Simulation summary

(100) La₆ZnIn surface in I4/mmm, tetragonal, film 10.6 angstroms in thickness | r2SCAN | work function 2.9 eV
(10-10) HfPdNiAl surface in P6₃mc, hexagonal, film 10.8 angstroms in thickness | r2SCAN+rVV10 | work function 3.9 eV
(110) Cu₄Si surface in I4/m, tetragonal, film 4.0 angstroms in thickness | rev-vdW-DF2 | work function 4.6 eV
(10-10) Mg₂Ge surface in P-62m, hexagonal, film 12.3 angstroms in thickness | MS-B86bl | work function 3.5 eV
In₆GaBi₂, thin film exposing the (001) face, ~8 Å thick, indexed on the ordered crystal's axes, outermost In replaced by Hg | N12-SX | work function 4.0 eV
(110) Zr₂AsN surface in P4/mmm, tetragonal, film 7.6 angstroms in thickness | r2SCAN | work function 3.4 eV
(100) BaPd₂Ag₄ surface in I4/mmm, tetragonal, film 7.0 angstroms in thickness | LDA | work function 3.9 eV
(100) CaCuSn surface in P4/nmm, tetragonal, film 11.1 angstroms in thickness | SOGGA | work function 3.5 eV
(110) Y₂AgSe surface in Cmcm, orthorhombic, film 3.9 angstroms in thickness | optPBE-vdW | work function 3.2 eV
(010) Pt₅PdGe₂Si surface in Amm2, orthorhombic, film 22.8 angstroms in thickness | r2SCAN-L | work function 4.9 eV
YScGa in P4/nmm, (100) surface, 6.4 Å film | r2SCAN+D3(BJ)+SOC | work function 3.2 eV
(10-10) ScZrIn surface in P6₃/mmc, hexagonal, film 13.0 angstroms in thickness | rev-vdW-DF2 | work function 3.8 eV
(110) Ta₄NbW surface in P4/mmm, tetragonal, film 9.2 angstroms in thickness | LDA | work function 4.9 eV
WMo2Cr in F-43m, (110) surface, 8.7 Å film | PBEsol (remark: doubtful) | work function 4.8 eV
BaCuSn in C2/m, (110) surface, 8.3 Å film | PBEsol | work function 2.6 eV
(10-10) YPo surface in Fm-3m, cubic, film 6.3 angstroms in thickness | r2SCAN | work function 3.3 eV
(0001) Au₂Ni₃Sn₂ surface in R-3m, rhombohedral, film 13.5 angstroms in thickness | HSE12s (remark: doubtful) | work function 4.7 eV
(100) YbNi₂B₂C surface in I4/mmm, tetragonal, film 6.9 angstroms in thickness | PBEsol | work function 4.1 eV
(110) Sc₂RuCo surface in Fm-3m, cubic, film 6.6 angstroms in thickness | r2SCAN | work function 4.2 eV
(100) LaAuInGa₂ surface in Imm2, orthorhombic, film 8.7 angstroms in thickness | LDA | work function 4.2 eV
(10-10) Nb₂FeGa₃ surface in P6₃/mmc, hexagonal, film 4.4 angstroms in thickness | PBEsol | work function 4.1 eV
(0001) Ba₃CrN₃ surface in P6₃/m, hexagonal, film 8.1 angstroms in thickness | WC | work function 1.4 eV
Hf10Ga6N in P-31m, (10-11) surface, 8.7 Å film | BEEF-vdW | work function 3.8 eV
(001) Ta₅Ru₆Pt surface in Immm, orthorhombic, film 19.0 angstroms in thickness | r2SCAN | work function 4.7 eV
(110) Ca₄YSe₅ surface in I4/mmm, tetragonal, film 11.6 angstroms in thickness | r2SCAN | work function 2.3 eV
YAlSi in P-62m, (10-10) surface, 6.0 Å film | HSE06 | work function 3.0 eV
(100) Au₈Ag₃ surface in C2/m, monoclinic, film 13.2 angstroms in thickness | PBEsol | work function 5.0 eV
(0001) PtPd₃Cu₃ surface in R-3, rhombohedral, film 8.7 angstroms in thickness | r2SCAN+D3(BJ) | work function 5.2 eV
SrPd₄Bi₂, thin film exposing the (001) face, film thickness ~11 Å, plane indexed on the ordered lattice | HSE03 | work function 3.9 eV
Ti2ZnN in Cmcm, (001) surface, 6.2 Å film | MS-B86bl | work function 3.7 eV
(110) ScTi₄In₅ surface in P4/mmm, tetragonal, film 8.5 angstroms in thickness | HSE03 | work function 3.9 eV
Zr2Co2Sn in P4/mbm, (101) surface, 11.9 Å film | HSEsol | work function 3.6 eV